DFT results

Formula, Space group, Functional, Result
Ba8Au3Zn, "R-3m, #166", r2SCAN+rVV10, nearest neighbours (Ba–Au) 3.25 Å; nearest neighbours (Ba–Zn) 3.33 Å
Sc6MgPt5, "Immm, #71", DFT-r2SCAN, nearest neighbours (Sc–Pt) 2.75 Å; nearest neighbours (Sc–Mg) 2.93 Å
Hf2ZrGa4, "I4/mmm, #139", DFT-r2SCAN, nearest neighbours (Ga–Ga) 2.57 Å; nearest neighbours (Hf–Ga) 2.81 Å; nearest neighbours (Zr–Ga) 2.87 Å
C11H15NO4, "P21, #4", r2SCAN+rVV10, nearest neighbours (H–O) 1.01 Å; nearest neighbours (H–N) 1.04 Å; nearest neighbours (C–H) 1.08 Å; nearest neighbours (C–O) 1.25 Å; nearest neighbours (C–C) 1.38 Å
Hf2MoIn, "P4/mmm, #123", DFT-r2SCAN, nearest neighbours (Hf–Mo) 2.86 Å; nearest neighbours (Hf–In) 3.06 Å
La2Pt3ZnGe4, "P-4m2, #115", DFT-r2SCAN, nearest neighbours (Pt–Ge) 2.50 Å; nearest neighbours (Zn–Ge) 2.58 Å; nearest neighbours (La–Ge) 3.31 Å
In4SnGeSe8, "R3m, #160", r2SCAN+rVV10, nearest neighbours (Ge–Se) 2.54 Å; nearest neighbours (In–Se) 2.63 Å; nearest neighbours (Sn–Se) 2.90 Å
CaAu2In4, Cmmm, DFT-r2SCAN, nearest neighbours (Au–Au) 2.67 Å; nearest neighbours (Au–In) 2.82 Å; nearest neighbours (Ca–Au) 3.36 Å